Simulation summary

Crystal & System & Method & Nearest-neighbor Ag–O distance [angstrom] \\
\hline
single Ag atom on unsupported 1H-phase TaS$_2$ monolayer with one substitutional O at an upper-face S site & at the transition state for crossing the sheet & rev-vdW-DF2 & 2.40 \\